Calculated properties

When Gd3MgO (Pm-3m) is calculated with DFT-r2SCAN, the average volume per atom is 23 Å3/atom.
We ran DFT-r2SCAN on V5Mn4Rh (P4/mmm) and found that its average Bader charge of V is 0.69 e, its average Bader charge of Mn is -0.56 e and its average Bader charge of Rh is -1.22 e.
When PdClF3 (P1) is calculated with r2SCAN+rVV10, the Pd 4d PDOS per atom integrated over occupied states is 7.9, the palladium 4d band centre (filled states only, Fermi level at zero) is -3.15 eV, the Cl 3p PDOS per atom integrated over occupied states is 4.8, the chlorine 3p band centre (filled states only, Fermi level at zero) is -2.29 eV, the F 2p PDOS per atom integrated over occupied states is 5.5 and the fluorine 2p band centre (filled states only, Fermi level at zero) is -4.30 eV.
When yttrium bromide (YBr3) (R-3) is calculated with r2SCAN+rVV10, the average Bader volume of Y is 14.6 Å³ and the average Bader volume of Br is 40.1 Å³.
When Mo5NiIr4 (P4/mmm) is calculated with DFT-r2SCAN, the reflectance at a wavelength of 450 nm is 64 %, the reflectance at a wavelength of 550 nm is 61 %, the reflectance at a wavelength of 633 nm is 64 % and the reflectance at a wavelength of 650 nm is 65 %.
When CoFeS2 (Aem2) is calculated with r2SCAN+rVV10, the average Bader volume of Co is 11.9 Å³, the average Bader volume of Fe is 11.1 Å³ and the average Bader volume of S is 23.8 Å³.
We ran DFT-r2SCAN on Sc4GeTe2S (P2/m) and found that its reflectance at a wavelength of 450 nm is 33 %, its reflectance at a wavelength of 550 nm is 36 %, its reflectance at a wavelength of 633 nm is 39 % and its reflectance at a wavelength of 650 nm is 40 %.
We ran DFT-r2SCAN on Rh5Zn4Si (P4/mmm) and found that its average Bader charge of Rh is -0.57 e, its average Bader charge of Zn is 0.47 e and its average Bader charge of Si is 0.99 e.
When Sc5NiIn4 (P4/mmm) is calculated with DFT-r2SCAN, the bulk modulus B is 78 GPa.
When MgPd4Cu (C2/m) is calculated with DFT-r2SCAN, the magnitude of e²qQ/h at the Cu site is 5.28 MHz and the highest zero-field quadrupole resonance frequency of the Cu nuclei is 2.68 MHz.
We ran DFT-r2SCAN on BaAu4In2Ga (R-3m) and found that its bulk modulus B is 61 GPa.
When Zr2Cu2Zn15 (R-3m) is calculated with DFT-r2SCAN, the density of states at the Fermi level is 0.26 per eV per atom.
We ran DFT-HSE06 on Ba2CuPaS5 (Cmc21) and found that its computed band gap is 1.4 eV.
When BaIr12B6 (R-3m) is calculated with DFT-r2SCAN, the interband contribution to ε_2 at 3 eV is 17 and the interband contribution to ε_2 at 5 eV is 8.8.
We ran DFT-r2SCAN on MgTaVO6 (P42nm) and found that its average volume per atom is 11 Å3/atom.
We ran r2SCAN+rVV10 on Ba4OI6 (P63mc) and found that its energy above hull (E_hull) is 0.0 meV per atom, its cohesive energy of the solid is 4.17 eV per atom, its density is 5.10 g cm⁻³ and its ΔH_f (incl. SOC) is -2.294 eV per atom.